First-principles data

We ran PBE on TiGeO4 (F-43m) and found that its lattice constant a is 8.220 Å, its density ρ is 2.207 g/cc and its ⟨d_NN⟩ is 1.761 Å.

We ran GFN1-xTB (tight binding) on Nb2Mo2S3Se5 (P3m1) and found that its DOS near E_F (about ±0.4 eV) is 0.548 states/eV per atom.